Calculated properties

A neutral vanadium vacancy defect in ZrVMn4 [No. 216] (relative to the pure elements, supercell of 24 atoms) was studied in r2SCAN+rVV10 (remark: doubtful), where its E_form equals 4.11 eV. A neutral F vacancy defect (site 2 of 3) in a sheet of AuCoF6 (relative to the pure elements, supercell of 32 atoms) was studied in r²SCAN, where its E_form equals 2.24 eV. Within r²SCAN, neutral Ge on the Cu site in CaCoCuGe2 [No. 119] (relative to the pure elements, supercell of 25 atoms) (remark: doubtful: it includes the strain energy of another functional's geometry) is found to have an E_form of 1.04 eV. Within PET-OMat-S (machine-learned potential), a neutral Si vacancy defect (site 2 of 4) in Ge3Si4 [No. 119] (supercell size: 28 atoms, chemical potential limit: Ge-rich) is found to have an E_form of 3.04 eV.